Computed values

Q: What does DLPNO-CCSD(T)/CBS//B3LYP-D4 plus ωB97M-V/SMD solvation give for the aqueous cleavage of the Al-N bond of [Al(OH)3-NH2]⁻ (a cluster model of AlN in an alkali) by HF with H3O⁺ (3 further explicit waters, etchant at 1 mol/L, its parts already together, a path on which the metal first binds the new group) (remark: this method missed its lab check; the change with temperature is unreliable; the metal has fewer neighbors than in many solids, so may react far more easily than its film; the metal may hold too few waters; ωB97M-V's barriers on metals are below measured ones)?
A: The log10 of the per-bond transition state theory rate in s⁻¹ at 80 °C with 1 M preformed etchant complex is 8.6.

Q: What does LC-ωPBE-D3(BJ)/SMD//B3LYP-D4 give for the aqueous cleavage of the Si-Si bond of SiH3-SiH3 (a cluster model of silicon) by H3PO4 (3 further explicit waters, etchant at 1 mol/L, direct path with no adduct) (remark: this method missed its lab check; the change with temperature is unreliable)?
A: The decadic logarithm of the Eyring–Polanyi rate per bond in s⁻¹ at 80 °C with etchant at 1 mol dm⁻³ is -9.7 and the decadic logarithm of the Eyring–Polanyi rate per bond in s⁻¹ at 160 °C with etchant at 1 mol dm⁻³ is -7.2.